{"compound": "Ta", "space_group": "Im-3m", "system": "In solute atom at an Ta lattice site, coherent TB on (112),, after a lateral shift from the ideal structure", "method": "DFT (r2SCAN)", "Q_Bader(In), site nearest the fault plane [e]": -0.62, "nearest-neighbor distance of In on the site nearest the fault plane [Å]": 2.912, "Bader charge of In far from the fault [e]": -0.65, "In nearest-neighbour distance far from the fault plane [Å]": 2.95, "relaxation volume far from the fault [Å3]": 2.8}
{"compound": "monoclinic HfO2", "system": "arsenic atom occupying an oxygen lattice site (As_O), O site surrounded by 3 Hf atoms averaging 2.08 Å away, m_tot(q = 0) = 1 μB, m_tot(q = -1) = 0 μB", "method": "hybrid DFT (HSE06)", "remark": "one charge is never the lowest (negative U); such energies were too low in their lab check", "vertical emission energy for radiative electron capture at charge state 0 [eV]": 1.29, "vertical photoionization energy for electron emission from charge state -1 [eV]": 3.17}
{"compound": "brookite-type TiO2 in which zirconium replaces 1 of the titanium atoms in 8 formula units", "system": "relaxed to zero stress", "method": "DFT (LDA)", "remark": "the same calculation in r2SCAN+rVV10 missed its lab check; these methods wrongly put other TiO2 phases below rutile; the brookite cell's phonons weren't tested", "energy relative to rutile [meV per formula unit]": -41.3}
{"compound": "the gas-phase dissociative ionization e⁻ + HfMeCl3 → HfCl3⁺ + CH3 + 2 e⁻", "method": "PBE0-D3(BJ)//ωB97X-D3(BJ)", "remark": "not checked against measurements", "0 K thermochemical threshold energy [eV]": 11.06}
{"compound": "amorphous SiO2 with 4.1×10¹⁴ OH/cm²", "system": "reaction [C4H9O3P]H* + HfI4 → [C4H9O3P]HfI3* + HI at a full inhibitor layer of butylphosphonic acid (bound by BuPO3H2 + OH* → PC4H10O3* + H2O; 3.4 per nm²), cell footprint 1.45 nm², gas pressure set to 10 Pa", "method": "transition-state theory on ωB97M-V//r2SCAN+rVV10", "remark": "not checked against measurements; one patch of a glass that a learned potential made; the slab has a lower form; with estimated vibrations", "Arrhenius parameter E_a for the rate constant from the adsorbed state at 250 °C [eV]": 0.37, "base-10 logarithm of the unimolecular rate constant from the adsorbed state in s⁻¹ at 250 °C": 9.6, "log10 of the reaction probability per surface collision at 250 °C": 0.0}
{"compound": "hawleyite (CdS)", "system": "chlorine in an interstitial position (Cl_i), Δμ_i = 0 for all elements, relative to the elemental phases", "method": "rev-vdW-DF2 with HSE06 band edges", "remark": "a lower state may be missing; not checked against measurements", "defect formation enthalpy with the Fermi energy at midgap [eV]": 0.78, "equilibrium charge state for a mid-gap Fermi level [e]": 1}
{"compound": "dissociative ionization of gaseous AuS by electron impact to form Au⁺ + S + 2 e⁻", "method": "ωB97M-V//ωB97X-D3(BJ)", "remark": "not checked against measurements; includes a large, rough spin-orbit shift", "0 K thermochemical threshold energy [eV]": 11.56}
{"compound": "the gas-phase reaction MoCl → Mo + Cl", "method": "a collision-limit estimate on ωB97M(2)//PBE0-D3(BJ)", "remark": "not checked against measurements", "upper-limit estimate of log10(k_∞ / s⁻¹) at T = 200 °C": -26.6, "upper-limit estimate of log10(k_∞ / s⁻¹) at T = 300 °C": -19.4, "upper-limit estimate of log10(k_∞ / s⁻¹) at T = 400 °C": -14.4}